First-principles data

Q: What does r²SCAN give for Sc8RuPd5CuHg [P4/nmm]?
A: The net magnetization is 0.05 μB/atom.